First-principles data

Task: estimate the PBEsol on rescaled r2SCAN geometries result for a free-standing 0.72 nm thick (0001) film of TaN [P-6m2] (5 atomic layers, both faces Ta-terminated, with 6.7 N atoms/nm² adsorbed in an ordered layer on the top face) (remark: this method missed its lab check on elements' work functions).
Answer: (Φ_top + Φ_bottom)/2 5.38 eV

Task: estimate the r2SCAN meta-GGA result for a chromium-for-germanium substitution (Cr_Ge) in α-quartz germania.
Answer: number of unpaired electrons in the +2 charge state 0.0, number of unpaired electrons in the +1 charge state 1, number of unpaired electrons in the 0 charge state 2, number of unpaired electrons in the -1 charge state 3, local magnetic moment on the Cr atom in charge state +1, within its PAW sphere 0.92 Bohr magnetons and local magnetic moment on the Cr atom in charge state 0, within its PAW sphere 1.74 Bohr magnetons